First-principles data

We ran r2SCAN on Sc on Al's site next to Si on Al's site in wurtzite AlN [P63mc] (charge +1, C1 symmetry) and found that its interatomic distance d_Si–N from the defect Si, averaged over 4 adjacent N atoms is 1.772 Å and its total spin magnetic moment is 0 μ_B.